InGa2AsP2 in I-4m2 | WC | theoretical smallest direct gap: 0.663 eV
GaAl₅Sb₆ in P4̄m2, tetragonal | B1WC | theoretical band gap: 1.64 eV
CaYSn₂ in P4/mmm, tetragonal | MACE-MPA-0 (machine-learned potential) | shear modulus (Hill average): 17.22 GPa | Young's modulus (Hill average): 45.95 GPa | elastic constant C11: 54.27 GPa | elastic constant C12: 42.20 GPa | elastic constant C13: 31.72 GPa | elastic constant C33: 103.5 GPa
SrCaY₂Au₄Zn₄ in C2/m, monoclinic | r²SCAN | density of states within about 0.4 eV of the Fermi level: 0.580 states/eV per atom | shear modulus (Hill average): 23.79 GPa | Young's modulus (Hill average): 63.82 GPa | highest zone-centre vibration of the computed cell: 189.0 cm⁻¹ | energy of mixing from SrYAu2Zn2 and CaYAu2Zn2 in the P-3m1 structure: 4.605 meV/atom | Poisson's ratio (Hill average): 0.341